First-principles data

1. the reaction CH3C(C)CHC(C)CH3* + O* → CH3C(C)CHC(C)CH2* + OH* on Ru(0001): harmonic transition-state theory on r2SCAN+rVV10//rev-vdW-DF2 (remark: the same calculation in rev-vdW-DF2 missed its lab check on barriers; the barrier may be too low, as DFT didn't follow the whole path) log10 of the forward rate constant in site⁻¹ s⁻¹ at 200 °C and unit coverages -5.7, log10 of the forward rate constant in site⁻¹ s⁻¹ at 300 °C and unit coverages -2.4, log10 of the forward rate constant in site⁻¹ s⁻¹ at 400 °C and unit coverages -0.1, lg(k_rev/s⁻¹) at 300 °C, site-normalised, unit coverages 4.2
2. dissociation of adsorbed CH2N into HCN* and H* on Al-terminated Al3Ti(110): harmonic transition-state theory on r2SCAN+rVV10//rev-vdW-DF2 (remark: the same calculation in rev-vdW-DF2 missed its lab check on barriers) log10 of the rate constant of the forward reaction in s⁻¹ at 200 °C 1.0, log10 of the rate constant of the forward reaction in s⁻¹ at 300 °C 3.1, log10 of the rate constant of the forward reaction in s⁻¹ at 400 °C 4.5, lg(k_rev/s⁻¹) at 300 °C, site-normalised, unit coverages 8.5
3. SiCl2* dissociation to SiCl* + Cl* on Si/Rh(111) with 15.9 Si atoms/nm², cell cross-section 1.01 nm^2: harmonic transition-state theory on RPBE//rev-vdW-DF2 log10 of the rate constant of the forward reaction in s⁻¹ at 200 °C 7.5, log10 of the rate constant of the forward reaction in s⁻¹ at 300 °C 8.3, log10 of the rate constant of the forward reaction in s⁻¹ at 400 °C 8.9, lg(k_rev/s⁻¹) at 300 °C, site-normalised, unit coverages 10.6, base-10 logarithm of the reactive sticking coefficient at 300 °C -0.1
4. dissociation of adsorbed AlClF into AlCl* and F* on Al-terminated Al3Ta(110): harmonic transition-state theory on rev-vdW-DF2 (remark: this method missed its lab check on barriers) log10 of the rate constant of the forward reaction in s⁻¹ at 200 °C 6.2, log10 of the rate constant of the forward reaction in s⁻¹ at 300 °C 7.4, log10 of the rate constant of the forward reaction in s⁻¹ at 400 °C 8.2, lg(k_rev/s⁻¹) at 300 °C, site-normalised, unit coverages 13.0
5. SiH3OC(CH3)(CHC(CH3)(O))* → SiH2OC(CH3)(CHC(CH3)(O))* + H* on Mo(321): harmonic transition-state theory on rev-vdW-DF2 (remark: this method missed its lab check on barriers; a lower, chelated state may have been missed; it probably has a faster way to split) log10 of the rate constant of the forward reaction in s⁻¹ at 200 °C 11.8, log10 of the rate constant of the forward reaction in s⁻¹ at 300 °C 12.0, log10 of the rate constant of the forward reaction in s⁻¹ at 400 °C 12.1
6. decomposition of surface-bound CH3C(CH2)OH to surface-bound CH2C(CH2)OH and hydrogen adatom on Cu(111): harmonic transition-state theory on RPBE//rev-vdW-DF2 (remark: the reactant is unbound in this method, so this means little) log10 of the rate constant of the forward reaction in s⁻¹ at 200 °C -1.2, log10 of the rate constant of the forward reaction in s⁻¹ at 300 °C 1.1, log10 of the rate constant of the forward reaction in s⁻¹ at 400 °C 2.8
7. cleavage of adsorbed SiH2OC(CF3)(CHC(CF3)(O)) into surface-bound hexafluoroacetylacetonate and SiH2 on the (211) face of iridium, hfac: hexafluoroacetylacetonate: harmonic transition-state theory on rev-vdW-DF2 (remark: this method missed its lab check on barriers; a pose with a barely broken bond is lower) log10 of the rate constant of the forward reaction in s⁻¹ at 200 °C 1.6, log10 of the rate constant of the forward reaction in s⁻¹ at 300 °C 3.6, log10 of the rate constant of the forward reaction in s⁻¹ at 400 °C 5.1
8. acac* → CH3CCHC(CH3)O* + O* reaction on aluminum/nickel-terminated NiAl(110), acac: acetylacetonate: harmonic transition-state theory on r2SCAN+rVV10//rev-vdW-DF2 (remark: the same calculation in rev-vdW-DF2 missed its lab check on barriers) log10 of the rate constant of the forward reaction in s⁻¹ at 200 °C 6.5, log10 of the rate constant of the forward reaction in s⁻¹ at 300 °C 7.3, log10 of the rate constant of the forward reaction in s⁻¹ at 400 °C 7.9, lg(k_rev/s⁻¹) at 300 °C, site-normalised, unit coverages 6.9
9. N2* dissociation into 2 N* on the Si-terminated (112) surface of tetragonal WSi2: harmonic transition-state theory on r2SCAN+rVV10//rev-vdW-DF2 (remark: the same calculation in rev-vdW-DF2 missed its lab check on barriers; the surface itself rearranges) log10 of the rate constant of the forward reaction in s⁻¹ at 200 °C -1.1, log10 of the rate constant of the forward reaction in s⁻¹ at 300 °C 0.6, log10 of the rate constant of the forward reaction in s⁻¹ at 400 °C 1.9, lg(k_rev/s⁻¹) at 300 °C, site-normalised, unit coverages -12.5, base-10 logarithm of the reactive sticking coefficient at 300 °C -11.5
10. dissociation of adsorbed TaCl3 into TaCl2* and Cl* on Si-terminated TaSi2(10-12): harmonic transition-state theory on rev-vdW-DF2 (remark: this method missed its lab check on barriers; the surface itself rearranges; the saddle is mainly another motion than the bond's breaking) log10 of the rate constant of the forward reaction in s⁻¹ at 200 °C 8.3, log10 of the rate constant of the forward reaction in s⁻¹ at 300 °C 9.1, log10 of the rate constant of the forward reaction in s⁻¹ at 400 °C 9.6
11. formation of adsorbed cyclopentadiene and H* from cyclo[CH2CH2CHCHCH]* on W(110): harmonic transition-state theory on optB88-vdW//rev-vdW-DF2 (remark: the same calculation in rev-vdW-DF2 missed its lab check on barriers) log10 of the rate constant of the forward reaction in s⁻¹ at 200 °C 11.7, log10 of the rate constant of the forward reaction in s⁻¹ at 300 °C 11.9, log10 of the rate constant of the forward reaction in s⁻¹ at 400 °C 12.1, lg(k_rev/s⁻¹) at 300 °C, site-normalised, unit coverages 6.0
12. iodine transfer to the surface (SiH2I2* → SiH2I* + I*) on Si-terminated CoSi2(111) with an initial Si adatom density of 16.1 nm⁻², cell cross-section 1.12 nm^2: harmonic transition-state theory on RPBE//rev-vdW-DF2 (remark: the reactant is unbound in this method, so this means little) log10 of the rate constant of the forward reaction in s⁻¹ at 200 °C 6.9, log10 of the rate constant of the forward reaction in s⁻¹ at 300 °C 7.8, log10 of the rate constant of the forward reaction in s⁻¹ at 400 °C 8.4
13. the reaction Nb(CH3)Cl* → Nb(CH3)* + Cl* on Si-terminated NbSi2(10-12): harmonic transition-state theory on r2SCAN+rVV10//rev-vdW-DF2 (remark: the same calculation in rev-vdW-DF2 missed its lab check on barriers) log10 of the rate constant of the forward reaction in s⁻¹ at 200 °C 4.6, log10 of the rate constant of the forward reaction in s⁻¹ at 300 °C 6.2, log10 of the rate constant of the forward reaction in s⁻¹ at 400 °C 7.4, lg(k_rev/s⁻¹) at 300 °C, site-normalised, unit coverages 7.4
14. cyclo[CH2CH2CH2CH2CH2](a) → cyclo[CH2CH2CH2CH2CH](a) + H(a) step on a NiSi2(111) slab with Si termination: harmonic transition-state theory on RPBE//rev-vdW-DF2 (remark: the reactant is unbound in this method, so this means little) log10 of the rate constant of the forward reaction in s⁻¹ at 200 °C -4.9, log10 of the rate constant of the forward reaction in s⁻¹ at 300 °C -2.0, log10 of the rate constant of the forward reaction in s⁻¹ at 400 °C 0.1
15. reaction Ti(C2H4)I3* → TiI3* + C2H4* on Al-terminated γ-TiAl(110): harmonic transition-state theory on r2SCAN+rVV10//rev-vdW-DF2 (remark: the same calculation in rev-vdW-DF2 missed its lab check on barriers; the energy of spin polarization is rev-vdW-DF2's; the slab's lower magnetic state isn't used) log10 of the rate constant of the forward reaction in s⁻¹ at 200 °C 7.2, log10 of the rate constant of the forward reaction in s⁻¹ at 300 °C 8.2, log10 of the rate constant of the forward reaction in s⁻¹ at 400 °C 9.0, lg(k_rev/s⁻¹) at 300 °C, site-normalised, unit coverages 10.4
16. Me-amd loss from adsorbed Al(Me-amd)(C2H5)2, giving Al(C2H5)2* + Me-amd*, on Al/Ir-terminated IrAl(110), Me-amd: N,N'-dimethylacetamidinate: harmonic transition-state theory on r2SCAN+rVV10//rev-vdW-DF2 (remark: the same calculation in rev-vdW-DF2 missed its lab check on barriers) log10 of the rate constant of the forward reaction in s⁻¹ at 200 °C 11.9, log10 of the rate constant of the forward reaction in s⁻¹ at 300 °C 12.2, log10 of the rate constant of the forward reaction in s⁻¹ at 400 °C 12.4, lg(k_rev/s⁻¹) at 300 °C, site-normalised, unit coverages 8.9, base-10 logarithm of the reactive sticking coefficient at 300 °C 0.0
17. formation of SiI2* and an adsorbed bromine atom from SiBrI2* on silicon-terminated C49-type TiSi2(021) (Miller indices for a < c < b): harmonic transition-state theory on optB88-vdW//rev-vdW-DF2 (remark: the same calculation in rev-vdW-DF2 missed its lab check on barriers; the surface itself rearranges; an adsorbate has partly split; the barrier may be far too high, as the path may not begin at the reactant's lowest pose; an earlier saddle may be higher) log10 of the rate constant of the forward reaction in s⁻¹ at 200 °C 7.6, log10 of the rate constant of the forward reaction in s⁻¹ at 300 °C 8.5, log10 of the rate constant of the forward reaction in s⁻¹ at 400 °C 9.2
18. loss of one H atom from adsorbed CNH to the surface, forming CN* and H*, on Al-terminated CuAl2(001) (θ phase): harmonic transition-state theory on rev-vdW-DF2 (remark: this method missed its lab check on barriers; the surface itself rearranges) log10 of the rate constant of the forward reaction in s⁻¹ at 200 °C 4.5, log10 of the rate constant of the forward reaction in s⁻¹ at 300 °C 6.1, log10 of the rate constant of the forward reaction in s⁻¹ at 400 °C 7.2, lg(k_rev/s⁻¹) at 300 °C, site-normalised, unit coverages 5.1
19. the reaction SiHBr* → SiBr* + H* on Si-terminated tetragonal MoSi2(112): harmonic transition-state theory on r2SCAN+rVV10//rev-vdW-DF2 (remark: the same calculation in rev-vdW-DF2 missed its lab check on barriers; the barrier may be too low, as DFT didn't follow the whole path) log10 of the rate constant of the forward reaction in s⁻¹ at 200 °C 6.1, log10 of the rate constant of the forward reaction in s⁻¹ at 300 °C 7.3, log10 of the rate constant of the forward reaction in s⁻¹ at 400 °C 8.1
20. Ta(NH2)I3_ads → Ta(HI)(NH)I2_ads on TaN(10-11) (ε phase, N surface termination): harmonic transition-state theory on optB88-vdW//rev-vdW-DF2 (remark: the same calculation in rev-vdW-DF2 missed its lab check on barriers; the barrier may be far too high, as the path may not begin at the reactant's lowest pose; only an estimate, as no saddle converged) log10 of the rate constant of the forward reaction in s⁻¹ at 200 °C -3.4, log10 of the rate constant of the forward reaction in s⁻¹ at 300 °C -0.4, log10 of the rate constant of the forward reaction in s⁻¹ at 400 °C 1.7, log10(k_−1/s⁻¹), reverse step, T = 300 °C 11.4
21. dissociation of adsorbed SiH2Cl2 into SiHCl2* and H* on Si-terminated Mo5Si3(110): harmonic transition-state theory on rev-vdW-DF2 (remark: this method missed its lab check on barriers; the barrier may be too low, as DFT didn't follow the whole path; it probably has a faster way to split) log10 of the rate constant of the forward reaction in s⁻¹ at 200 °C 12.4, log10 of the rate constant of the forward reaction in s⁻¹ at 300 °C 12.4, log10 of the rate constant of the forward reaction in s⁻¹ at 400 °C 12.4, lg(k_rev/s⁻¹) at 300 °C, site-normalised, unit coverages 6.0, base-10 logarithm of the reactive sticking coefficient at 300 °C 0.0
22. the reaction MoBr4* + SiI3* → MoBr3* + SiBrI3* on Si-terminated Mo3Si(110): harmonic transition-state theory on r2SCAN+rVV10//rev-vdW-DF2 (remark: the same calculation in rev-vdW-DF2 missed its lab check on barriers) log10 of the forward rate constant in site⁻¹ s⁻¹ at 200 °C and unit coverages 1.9, log10 of the forward rate constant in site⁻¹ s⁻¹ at 300 °C and unit coverages 3.8, log10 of the forward rate constant in site⁻¹ s⁻¹ at 400 °C and unit coverages 5.1, lg(k_rev/s⁻¹) at 300 °C, site-normalised, unit coverages 1.6
23. the reaction NH2* + O* → NH* + OH* on Al/Rh-terminated RhAl(110): harmonic transition-state theory on r2SCAN+rVV10//rev-vdW-DF2 (remark: the same calculation in rev-vdW-DF2 missed its lab check on barriers) log10 of the forward rate constant in site⁻¹ s⁻¹ at 200 °C and unit coverages 1.9, log10 of the forward rate constant in site⁻¹ s⁻¹ at 300 °C and unit coverages 3.8, log10 of the forward rate constant in site⁻¹ s⁻¹ at 400 °C and unit coverages 5.2, lg(k_rev/s⁻¹) at 300 °C, site-normalised, unit coverages 4.1
24. the reaction CH3CHCH* → CH3CCH* + H* on N/Ti-terminated TiN(100): harmonic transition-state theory on rev-vdW-DF2 (remark: this method missed its lab check on barriers) log10 of the rate constant of the forward reaction in s⁻¹ at 200 °C -3.3, log10 of the rate constant of the forward reaction in s⁻¹ at 300 °C -0.5, log10 of the rate constant of the forward reaction in s⁻¹ at 400 °C 1.4, lg(k_rev/s⁻¹) at 300 °C, site-normalised, unit coverages 10.5